Computed values

| Formula | Space group | Case | Theory | Remark | Result |
|---|---|---|---|---|---|
| KInP | No. 12 | neutral Li at an interstitial site (Li_i), 36-atom supercell | MS1 | - | calculated width of the largest electronic gap close to E_F 0.787 eV; calculated energy gap between occupied and unoccupied states 0.000 eV |
| Ti2Pt3Zn | No. 12 | (100) face, thickness t = 8.2 Å | DFT (r2SCAN) | - | surface energy 1.92 J/m² |
| Ag5Al6 | No. 12 | Ge-on-Al substitution (GeAl) (next to 2 Ag and 10 Al), on 1 of 18 sublattice sites | DFT (LDA) | - | average DOS within approximately ±0.4 eV of the Fermi level 0.296 states/eV per atom |
| Zr2PdGe2 | P4/mbm | - | DFT (r2SCAN) | - | cell length a 6.643 Å; lattice constant c 4.052 Å |
| Ti5TaIn4 | No. 123 | (101) face, thickness t = 11.7 Å | r2SCAN+D3(BJ)-ATM | - | average DOS within approximately ±0.2 eV of the Fermi level 1.025 states/eV per atom |
| ZrTa8Nb2 | No. 12 | - | hybrid DFT (HSE06) | - | average DOS within approximately ±0.4 eV of the Fermi level 1.152 states/eV per atom |
| CdHg2S3 | No. 119 | neutral vacancy on the Hg sublattice (VHg), 30 atoms per supercell, pure elements as reference | DFT (r2SCAN) | - | energy of formation 2.89 eV |
| CsCuCdSe2 | No. 67 | I-on-Se substitution (ISe), on 1 of 12 sublattice sites | hybrid DFT (HSE06) | - | calculated width of the largest electronic gap close to E_F 0.912 eV; calculated energy gap between occupied and unoccupied states 0.383 eV; total magnetic moment per cell 1 Bohr magnetons; largest local spin magnetic moment μ_spin 0.146 Bohr magnetons |
| Ru2Ge3 | P-4c2 | Ag substituting for Ru (site 1 of 3), 6.25% Ag | hybrid DFT (HSE06) | - | calculated energy gap between occupied and unoccupied states 0.000 eV |
| Ga2AlN3 | No. 9 | Mn-on-Al substitution (MnAl), on 1 of 6 sublattice sites | DFT (r2SCAN) | - | ΔE_sub 3.34 eV |
| ScZrRuCo | No. 216 | (110) face, thickness t = 8.9 Å | DFT (r2SCAN) | - | mean distance to the closest neighbouring atom 2.646 Å; slab thickness between the outermost nuclei 6.973 Å; minimum interatomic distance 2.554 Å |
| Pt2PdNi3 | No. 5 | Co-on-Ni substitution (CoNi) (site 3 of 3), on 1 of 18 sublattice sites | EV93 | - | average DOS within approximately ±0.4 eV of the Fermi level 1.304 states/eV per atom; spin polarization P close to the Fermi level -57.13 %; total magnetic moment per cell 20.84 Bohr magnetons; largest local spin magnetic moment μ_spin 1.929 Bohr magnetons |
| PtTeCl2 | P21/m | Bi substituting for Pt, 1 in 8 | r2SCAN+rVV10 | - | ΔE_sub 0.27 eV |
| La3NiIn3Ge2 | No. 189 | - | DFT-PBEsol | - | ΔE_f -0.68 eV/atom |
| Ca3Mn2O7 | Cmc21 | Cl substituting for O (site 3 of 4), 1 in 28 | HLE16 | not the ground state | total magnetic moment per cell 25 Bohr magnetons; largest local spin magnetic moment μ_spin 3.602 Bohr magnetons |
| Sr3Rh4Zn2 | - | (001) film, about 8 Å thick (on the ordered crystal's own axes), with Pd for the outermost Rh | MS0 | - | calculated E_g 0.00 eV |
| BaMgAg2In | No. 119 | (100) face, thickness t = 6.8 Å | GAM | doubtful: it includes the strain energy of another functional's geometry | surface energy 0.53 J/m² |
| In5GaP4As2 | No. 156 | neutral antisite As on the P sublattice (AsP) (site 2 of 4), 36 atoms per supercell, pure elements as reference | DFT (r2SCAN) | - | energy of formation 0.00 eV |
| Ag2ZnSiSe2Te2 | No. 42 | - | PET-OMAD-S (machine-learned potential) | - | Hill shear modulus 15.82 GPa; Young's modulus (Voigt–Reuss–Hill average) 43.15 GPa; maximum phonon frequency at Γ (simulation cell) 364.8 cm⁻¹; Hill-averaged Poisson ratio 0.364; longitudinal sound velocity v_l (polycrystalline) 3.604 km s⁻¹; polycrystalline shear wave velocity 1.666 km s⁻¹ |
| TiNb | No. 123 | - | DFT-PBEsol | - | V/N 16.9 Å³/atom |
| Mo2Co5Rh | No. 38 | - | DFT-PBEsol | - | calculated density 10.55 g/cm3; mean distance to the closest neighbouring atom 2.486 Å; cell length a 4.083 Å; b 5.150 Å; lattice constant c 8.828 Å; mean separation ⟨d⟩ between cobalt and its 12 closest neighbors 2.536 Å |
| CaLaPd4Ga2 | No. 187 | (11-20) face, thickness t = 10.9 Å | r2SCAN+SOC | - | workfunction 3.58 eV |
| Au12Ge | No. 204 | Ga-on-Au substitution (GaAu), on 1 of 24 sublattice sites | r2SCAN+rVV10+SOC | - | average DOS within approximately ±0.4 eV of the Fermi level 0.320 states/eV per atom |
| ordered AlP0.5As0.5 | No. 5 | neutral vacancy on the Al sublattice (VAl) (next to 2 As and 2 P), 36-atom supercell | DFT (r2SCAN) | doubtful: the cell, or its vacuum, may be too small for this result | total magnetic moment per cell 0.999 Bohr magnetons; largest local spin magnetic moment μ_spin 0.289 Bohr magnetons |